Simulation summary

Al₁₇O₂₁N₃ (space group No. 1), Ca_Al center; the study of a defect (r2SCAN, against HSE06's band edges, with one trapped carrier's self-interaction removed); defect's formation energy in mid-gap, under the growth that favours it 2.18 eV
Cu10Hg3Zn2Sn5S20 (space group C2), interstitial Zn; the study of a defect (r2SCAN, against HSE06's band edges); defect's formation energy in mid-gap, under the growth that favours it 2.09 eV; interstitial's formation energy in mid-gap, from its element 0.61 eV
monoclinic GeP, Feᵢ center; the study of a defect (r2SCAN+rVV10, against HSE06's band edges); defect's formation energy in mid-gap, under the growth that favours it 3.01 eV; interstitial's formation energy in mid-gap, from its element 1.30 eV
stannite Cu₂HgSnSe₄, Caᵢ center; the study of a defect (r2SCAN, against HSE06's band edges); defect's formation energy in mid-gap, under the growth that favours it 1.93 eV; interstitial's formation energy in mid-gap, from its element -2.19 eV
MgIn2N2 (space group R-3m), interstitial Fe; the study of a defect (r2SCAN, against HSE06's band edges); defect's formation energy in mid-gap, under the growth that favours it 2.14 eV; interstitial's formation energy in mid-gap, from its element 1.95 eV
RbBa₂Sb₅ (space group No. 36), Hᵢ center; the study of a defect (r2SCAN+rVV10, against HSE06's band edges); defect's formation energy in mid-gap, under the growth that favours it 1.33 eV
BaAlBO4 (space group Cm), Pd on Al's site; the study of a defect (r2SCAN, against HSE06's band edges); defect's formation energy in mid-gap, under the growth that favours it 2.37 eV
Mg₃Te₂Se (space group No. 9), Naᵢ center; the study of a defect (r2SCAN+rVV10, against HSE06's band edges); defect's formation energy in mid-gap, under the growth that favours it 0.27 eV; interstitial's formation energy in mid-gap, from its element -0.41 eV
Cu₂ZnSiTe₂S₂ (space group No. 5), Tl_Zn center; the study of a defect (r2SCAN, against HSE06's band edges); defect's formation energy in mid-gap, under the growth that favours it 1.23 eV
Sr₂PtTiO₆ (space group No. 87), Oᵢ center; the study of a defect (r2SCAN, against HSE06's band edges); defect's formation energy in mid-gap, under the growth that favours it 2.58 eV; interstitial's formation energy in mid-gap, from its element 1.75 eV
Bi₃(Se₂O₅)(SeO₃)₃F (space group No. 4), Zn_Se center; the study of a defect (r2SCAN, against HSE06's band edges); defect's formation energy in mid-gap, under the growth that favours it 2.29 eV
Sn₂Te₅ (space group No. 12), Coᵢ center; the study of a defect (r2SCAN+rVV10, against HSE06's band edges); defect's formation energy in mid-gap, under the growth that favours it 1.67 eV; interstitial's formation energy in mid-gap, from its element 1.09 eV